Task: estimate the r2SCAN+rVV10 result for Ag3F8 [P2_1/c, No. 14].
Answer: modulus of rigidity 16 GPa and Young's modulus 41 GPa

Q: What does r2SCAN meta-GGA give for cobalt(II) telluride [C2/m, No. 12]?
A: The modulus of rigidity is 15 GPa and the Young's modulus is 36 GPa.

Task: estimate the r2SCAN meta-GGA result for Ag3Ge5P6 [I-43m, No. 217].
Answer: modulus of rigidity 41 GPa and Young's modulus 103 GPa

Q: What does r2SCAN+U give for BiNi2ScO6 [R3]?
A: The modulus of rigidity is 72 GPa and the Young's modulus is 188 GPa.